Computed values

Ba₂Au₄Zn₃Ga (P4̄m2) was studied in r2SCAN, where its volume equals 22.7 Å³/atom.